DFT results

* HfTiSn$_2$S$_8$ (C2/m, #12): optB86b-vdW (remark: doubtful: it includes the strain energy of another functional's geometry) E$_f$ -1.0 eV/atom
* Co$_3$Ir (Pm$\bar{3}$m, #221): r2SCAN meta-GGA net magnetic moment μ 1.7 μB per atom